DFT results

formula & system & functional & remark & ΔE$_B$(Ni 2p3/2) relative to the substrate line [eV] \\
\hline
bare NiSi(010), in the setting Pnma, whose b is the shortest axis & surface Ni atom (bonded to 6 Si, and to Hf of the adsorbate; 1.4 Å below the adsorbate-free surface's top heavy atom; one of 2 alike) beside intact adsorbed HfI4, coverage 0.89 per nm² & RPBE ΔSCF on r2SCAN+rVV10 geometries & its lab check passed, but had no case like this; the thin slab distorts; the surface is metastable, as it has a lower form; partly dissociated, with a bond stretched by over 18%; at best metastable, as a reacted form is lower & -0.40 \\